Computed values

Crystal & Space group & Case & Method & Result \\
\hline
F$_{2}$OZr & Pca2$_{1}$ & holes in the valence band & HSE06 + SOC & peak τ-scaled power factor σS²/τ at 300 K under the constraint abs(S) ≥ 100 μV K⁻¹ 9.2 ×10¹⁰ W/(m K² s) \\
In$_{2}$MgS$_{2}$Se$_{2}$ & R-3m & holes in the valence band & r2SCAN + SOC & maximum power factor per unit relaxation time (PF/τ) at 300 K 16 ×10¹⁰ W/(m K² s); maximum power factor per unit relaxation time (PF/τ) at 600 K 33 ×10¹⁰ W/(m K² s); maximum power factor per unit relaxation time (PF/τ) at 900 K 45 ×10¹⁰ W/(m K² s) \\